First-principles data

[r2SCAN ΔSCF on r2SCAN+rVV10 geometries] amorphous HfO2 with 6.7 F per nm², Hf atom (bonded to 4 Cl, and to 2 F of the surface) of intact adsorbed HfCl4, coverage 0.84 per nm² (remark: its lab check passed, but had no case like this; one small patch, and a learned potential made the glass; the surface is metastable, as it has a lower form; its calibration, in a metal, may not carry over; a bond of the surface opens; less sure for a transition metal in a compound): Hf 4f7/2 BE (vs. E_vac of the adsorbate-free surface, one-point calibration to experiment) = 22.89 eV